* orthorhombic Al₆P₂As₃Sb (Pmm2, orthorhombic): PBEsol ΔH_f -0.41 eV atom⁻¹
* orthorhombic La₂LuZr₃Ga₄ (C222, orthorhombic): PET-OMAD-S (machine-learned potential) ΔH_f -0.35 eV atom⁻¹
* Ca4AuGa (P4/mmm): PBEsol ΔH_f -0.44 eV atom⁻¹
* Rh2PtGa (P4/mmm): PBEsol ΔH_f -0.34 eV atom⁻¹
* Ba2CuAgO8 (P1): HSE06 ΔH_f -0.91 eV atom⁻¹
* tetragonal Mg₃GeSe₄ (I-42m, tetragonal): TM ΔH_f -0.86 eV atom⁻¹
* GaAl4N5 (R3m): r²SCAN ΔH_f -1.47 eV atom⁻¹
* Ta3Pb (Cmcm): PBEsol ΔH_f 0.23 eV atom⁻¹